ZnV₂O₆ (zinc metavanadate) in C2 (sheared by +1.8% between the [010] and [001] axes) was studied in BLYP, where its energy relative to the unstrained cell equals 0.457 meV/atom and its shear stress equals 0.538 GPa. Mg4SSe3 in Pm-3m (-1% uniaxial strain along [001]) was studied in DFT (LDA), where its energy relative to the unstrained cell equals 0.815 meV/atom and its uniaxial stress, positive in tension equals -1.335 GPa. Within PET-OMat-S+D3(BJ) (machine-learned potential), hexagonal molybdenum disilicide (-1.2% isotropic strain within the (10-10) plane) is found to have an energy relative to the unstrained cell of 5.986 meV/atom and a mean in-plane stress, positive in tension of -6.298 GPa. Within PET-OMAD-S (machine-learned potential), Sn₃As₂SeS₅ in P1 (+0.5% isotropic strain within the (010) plane) is found to have an energy relative to the unstrained cell of 0.188 meV/atom and a mean in-plane stress, positive in tension of 0.225 GPa. Within DFT-PBEsol, B₆P₂AsSb₃ in P3m1 (-2.4% isotropic strain within the (10-10) plane) is found to have an energy relative to the unstrained cell of 17.88 meV/atom and a mean in-plane stress, positive in tension of -8.192 GPa. Within DFT-PBEsol, Ba2Ta2O7 in Imma (+3.6% shear strain between [001] and [010]) is found to have an energy relative to the unstrained cell of 5.783 meV/atom and a shear stress of 3.518 GPa. Within r²SCAN+D3(BJ), Hf3PtSe8 in P-3m1 (+0.8% biaxial strain in the (0001) plane) is found to have an energy relative to the unstrained cell of 1.494 meV/atom and a mean in-plane stress, positive in tension of 1.221 GPa. CsCl-type KH in Pm-3m (+1.2% biaxial strain in the (001) plane) was studied in DFT (LDA), where its energy relative to the unstrained cell equals 0.939 meV/atom and its mean in-plane stress, positive in tension equals 0.719 GPa. Within Tersoff (force field), GeSi3 in P-6m2 (-2% biaxial strain in the (0001) plane) is found to have an energy relative to the unstrained cell of 11.01 meV/atom and a mean in-plane stress, positive in tension of -4.371 GPa. C15 NbCr2 in Fd-3m (-2.4% uniaxial strain along [110]) was studied in PET-OMat-S (machine-learned potential), where its energy relative to the unstrained cell equals 4.372 meV/atom and its uniaxial stress, positive in tension equals -4.210 GPa. InGa₄As₂Sb₃ in Imm2 (-1% isotropic strain within the (001) plane) was studied in DFT-PBEsol, where its energy relative to the unstrained cell equals 1.491 meV/atom and its mean in-plane stress, positive in tension equals -0.889 GPa. Ga5P3Sb2 in R3m (+2% biaxial strain in the (11-20) plane) was studied in PET-OMat-S (machine-learned potential), where its energy relative to the unstrained cell equals 7.588 meV/atom and its mean in-plane stress, positive in tension equals 2.403 GPa. AlSCl in P3m1 (+1.5% uniaxial strain along [1-100], other dimensions held) was studied in PET-OMAD-S+D3(BJ) (machine-learned potential), where its energy relative to the unstrained cell equals 1.365 meV/atom and its uniaxial stress, positive in tension equals 1.323 GPa. CaWO₄ (calcium tungstate) in I4₁/a (uniaxial [001] strain of +3%, laterally clamped) was studied in OFR2, where its energy relative to the unstrained cell equals 3.834 meV/atom and its uniaxial stress, positive in tension equals 3.563 GPa. Within MACE-MPA-0+D3(BJ) (machine-learned potential), Sr3Ca5As4 in C2 (+1.12% shear strain between [010] and [001]) is found to have an energy relative to the unstrained cell of 0.290 meV/atom and a shear stress of 0.292 GPa. Na₂CsNbO₄ in I-42m (-3% isotropic strain within the (001) plane) was studied in BLYP+D3(BJ), where its energy relative to the unstrained cell equals 10.15 meV/atom and its mean in-plane stress, positive in tension equals -3.088 GPa.